Computed values

formula, space group, functional, enthalpy of formation [eV atom⁻¹], lab value
Al4Ge3Sb4SiO24, Cmm2, r²SCAN+rVV10, -2.31, -
Ca2Cu(PO4)2, C2/m, r²SCAN+U+rVV10, -2.73, -
ThOs2SiC, "Cmcm, No. 63", SCAN, -0.56, -
nickel gallium germanide (Ni4Ga3Ge4), "R3m, No. 160", r²SCAN, -0.25, -
cesium lead gold bromide (Cs6Pb5AuBr18), "P-1, No. 2", r²SCAN+rVV10, -1.37, -
CsMn6Ni4As2, I4/mmm, r²SCAN, -0.35, -
Na6SeS5, P-62m, r²SCAN+rVV10, -1.02, -
BaSr2SiO5, I4/mcm, HSE, -3.03, -
scandium ruthenium silicide (Sc3Ru2Si3), "Cmcm, No. 63", r²SCAN, -0.94, -
Li8PbBi2ZnO12, P2, r²SCAN, -1.63, -
intermetallic Lu3Y4Pd4, "P4/mbm, No. 127", r²SCAN, -0.64, -
Ca3GeO4(O2), "Pnma, No. 62", r²SCAN+rVV10, -2.63, -
Ta3B4As, "P-6m2, No. 187", r²SCAN, -0.66, -
InAsO4, "Cmcm, No. 63", r²SCAN, -1.59, InAsO4 (phase not stated): formation enthalpy -233.8 kcal/mol (298 K)
copper tantalum palladium telluride (Cu3TaPdTe4), "P-43m, No. 215", r²SCAN+rVV10, -0.16, -
lutetium niobium oxide (LuNb4O8), "P-6m2, No. 187", r²SCAN, -2.87, -
ZrO2, P21/m, r²SCAN, -3.72, "ZrO2 (baddeleyite, P21/c): formation enthalpy -1097.5 kJ/mol (298.15 K)"
barium copper antimonide (Ba6CuSb2), "P-62m, No. 189", r²SCAN, -0.66, -
cobalt titanium oxide (CoTi7O16), "P2_1/m, No. 11", r²SCAN, -2.99, -
BN, "P6_3/mmc, No. 194", HSE06+D3, -1.34, "formation enthalpy -59.97 kcal/mol, or -1.3 eV/atom (hexagonal, 298 K, fluorine combustion calorimetry)"
calcium tin arsenide (Ca4SnAs4), "P-42_1c, No. 114", r²SCAN+rVV10, -1.09, -
nickel platinum phosphide (NiPtP4), "P2_1/c, No. 14", r²SCAN+rVV10, -0.60, -
BaSrCa4Ru8Si8, "P-42m, No. 111", r²SCAN, -0.65, -
Cs2AgYBr4Cl2, I4/mmm, r²SCAN+rVV10, -1.96, -
copper indium tungsten oxide (CuInW2O8), "C2/c, No. 15", HSEsol, -1.87, -
La, "P4/mmm, No. 123", r²SCAN+rVV10, 0.05, -
NiMoN2, P63/mmc, r²SCAN, -0.33, -
bismuth ruthenium oxide (Bi14RuO24), "I-4, No. 82", r²SCAN, -1.25, -
Hf8N8Te9, "R-3m, No. 166", r²SCAN, -1.23, -
radium mercury antimonide (Ra5Hg3Sb), "I4/mmm, No. 139", r²SCAN+D4, -0.61, -
copper gallium selenide (CuGa3Se5), "C222, No. 21", r²SCAN+rVV10, -0.55, -
SrLuGaSiO6, "P2_1/c, No. 14", r²SCAN, -3.13, -